Simulation summary

At the r2SCAN on HSE06 geometries level, the point defect O_i in hafnium(IV) oxide (space group #29) (charge +1, spin 1/2, about C1 symmetry, nucleus: O with 4 Hf at 2.13 to 2.30 Å, 2.54 Å from the atom with the most spin) (remark: this charge is never the stable one; the electron may be partly the host's own; in a test radical the isotropic part was over 25% off the all-electron value) shows a ¹⁷O A_iso of -4.46 MHz and an A_dip(¹⁷O) (A∥ = A_iso + 2A_dip) of -3.48 MHz.

According to r2SCAN on HSE06 geometries, the point defect Cu_i in quartz (silicon(IV) oxide) (space group #154) (charge 0, spin 1/2, about C2 symmetry, nucleus: O with 2 Si at 1.62 Å, 4.57 Å from the atom with the most spin, mean of 2 alike) (remark: this charge is never the stable one; in a test radical the isotropic part was over 25% off the all-electron value) has a ¹⁷O A_iso of -5.51 MHz and an A_dip(¹⁷O) (A∥ = A_iso + 2A_dip) of -1.27 MHz.